| Crystal | Symmetry | Theory | Reflectivity for light of wavelength 450 nm [%] | Reflectivity for light of wavelength 550 nm [%] | Reflectivity for light of wavelength 633 nm [%] | Reflectivity for light of wavelength 650 nm [%] |
|---|---|---|---|---|---|---|
| monoclinic CuAu$_2$ | C2/m | DFT (r2SCAN) | 51 | 61 | 71 | 74 |
| orthorhombic Ti$_3$ZnC | Cmcm | DFT (r2SCAN) | 43 | 44 | 49 | 50 |
| orthorhombic YCoC$_2$ | Amm2 | DFT (r2SCAN) | 40 | 34 | 36 | 37 |
| trigonal BaSrZn$_2$In$_2$ | P-3m1 | DFT (r2SCAN) | 41 | 53 | 64 | 64 |
| ZrNiSi2 | Cmcm | DFT (r2SCAN) | 52 | 52 | 57 | 57 |
| orthorhombic SrPt$_3$In$_3$ | Pmmn | DFT (r2SCAN) | 51 | 61 | 67 | 67 |
| orthorhombic Y$_2$Co$_5$B$_4$ | Fmmm | DFT (r2SCAN) | 44 | 49 | 53 | 53 |
| YMg2Pt2 | Cmc21 | DFT (r2SCAN) | 51 | 58 | 65 | 66 |
| orthorhombic ScPtCu | Cmcm | DFT (r2SCAN) | 50 | 50 | 53 | 56 |
| orthorhombic SrPtBi | Pnma | r2SCAN+rVV10 | 44 | 43 | 44 | 45 |
| TaNb2Pd8 | C2/m | DFT (r2SCAN) | 54 | 55 | 55 | 54 |
| Ta3Ir4Al | P4/mmm | DFT (r2SCAN) | 52 | 50 | 45 | 43 |